DFT results

With DFT (r2SCAN), we obtain for mode I cleavage on (-111) in HfO2 (P21/c, #14) (baddeleyite-type, setting with a < b < c and β = 100°, cut at an interlayer spacing of 0.67 Å, O termination on both faces) an unrelaxed separation energy at an opening displacement of 1.05 Å of 2.315 J m-2, an unrelaxed separation energy at an opening displacement of 1.4 Å of 2.752 J m-2, an unrelaxed separation energy at an opening displacement of 1.9 Å of 3.098 J m-2, an unrelaxed separation energy at an opening displacement of 2.6 Å of 3.309 J m-2, an unrelaxed separation energy at an opening displacement of 3.6 Å of 3.407 J m-2 and a rigid separation energy in the large-separation limit of 3.444 J m-2.
Calculations on the gas-phase dissociative electron attachment e⁻ + Bi(NMe2) → Bi⁻ + NMe2 with ωB97M-V//ωB97X-D3(BJ) (remark: not checked against measurements; a ground state's spin is unsure) yield a thermochemical threshold Eth(0 K) of 0.42 eV.
Calculations on gaseous InMe3(PH3)⁺ (doublet, cation of: trimethyl(phosphine)indium) with ωB97X-D3(BJ) yield a zero point energy (ZPE) of 3.586 eV.
Calculations on the removal of one chlorine atom from an isolated IrCl3 molecule to leave IrCl2 with PBE0-D3(BJ)//ωB97X-D3(BJ) (remark: not checked against measurements) yield an energy required to break the bond at T = 0 K of 2.57 eV.
Calculations on Ca2Pt2In (C2/c) (r2SCAN structure, axes b < c < a) with PBEsol + Boltzmann transport with a constant relaxation time (remark: the same calculation in r2SCAN missed its lab check on Hall coefficients for a constant mean free path; the mean Hall coefficient's sign depends on the scattering that is assumed) yield a 295 K ordinary Hall coeff. (low field, avg. over directions, − for electrons, + for holes) of -3.65 ×10⁻¹⁰ m³/C.
With r2SCAN+rVV10, we obtain for a neutral Sn atom on Si's site in (001)-oriented silicon strained +1.5% in plane, with its 2×1 surface capped by hydrogen (cell area 2.44 nm²) (remark: its k-points omit Γ, so the gap may be too wide) a highest occupied level of the slab (with Sn in the third atomic layer (between the dimer rows), relative to vacuum) of -5.00 eV, a lowest unoccupied level of the slab (with Sn in the third atomic layer (between the dimer rows), relative to vacuum) of -3.72 eV, a highest occupied level of the slab (with Sn in the third atomic layer (under a dimer row), relative to vacuum) of -5.02 eV and a lowest unoccupied level of the slab (with Sn in the third atomic layer (under a dimer row), relative to vacuum) of -3.74 eV.
With rev-vdW-DF2, we obtain for Pt6Si5 (P21/m, #11) a harmonic formation enthalpy at 298 K of -0.647 eV atom⁻¹.
Calculations on a Zn atom (bonded to 5 O; 2.97 Å from the defect) at interstitial H (charge -1; as a hydroxyl; nearest metals Ga at 2.6 Å, In at 2.7 Å, In at 2.7 Å, In at 2.9 Å and Zn at 3.0 Å) in a-InGaZnO4 (low density, 5.24 g/cc) with LAK on r2SCAN geometries (remark: such values missed their lab check; a learned potential made the glass; metals trap two of the electrons, and in HSE06 such forms are almost never as stable as charge +1; includes a lasting rearrangement of the glass) yield a ⁶⁷Zn quadrupole coupling constant (C_Q) of 9.9 MHz.
Calculations on MoO2Cl2 adsorbed on a full inhibitor layer of butanal (bound by butanal + H* → C4H9O*; 3.0 per nm²) on hydroxylated monoclinic ZrO2(-111), with 4.5 bridging OH per nm² (1.33 nm² cell) with r2SCAN+rVV10 (remark: it binds more strongly between the inhibitors) yield a shortest Mo–O distance between the molecule and an inhibitor (Mo in the molecule, O in the inhibitor) of 2.52 angstrom, a nearest-neighbor distance from the molecule's O to surface Zr of 2.19 angstrom, a nearest-neighbor distance from the molecule's Mo to surface O of 1.91 angstrom, a vertical distance of the precursor's Mo above the undisturbed layer's highest heavy atom of -2.6 angstrom and a net molecular charge in the adsorbed state (Bader partitioning) of -0.34 e.
Calculations on layered hexagonal GaN alloyed with Zn and Ti (16.7% and 16.7% of the cation sublattice, respectively), flat layers imposed (unstressed, disorder represented by a single Ga32Zn8Ti8N48 quasirandom cell) with r2SCAN+rVV10 (remark: not checked against measurements) yield a cell parameter a of 3.345 angstrom and a c-axis lattice parameter of 4.608 angstrom.
With scalar-relativistic MP2, we obtain for an isolated neutral Ga–Kr atom pair (head-on approach along the lowest potential curve found, at the stated c.m. energy) (remark: not checked against measurements) a turning-point distance for a collision energy of 1000 eV of 0.604 angstrom and a turning-point distance for a collision energy of 3000 eV of 0.419 angstrom.
Calculations on InGaZnO4 (R3m) containing 3.1×10²¹ cm⁻³ of Nb_Zn defects (25% of Zn sites) (Ga and Zn on separate crystal planes, periodically arranged neutral dopants, cell fixed to the undoped r2SCAN one, spin-orbit interaction omitted) with TASK on r2SCAN geometries (remark: not checked against measurements) yield a CBM shift upon doping, with host-core alignment of -0.109 eV, a conduction-band-edge spectral weight after doping of 96 %, a Nb character of the CBM of 1.3 % and a conduction band edge spin splitting (minority minus majority) of 0.137 eV.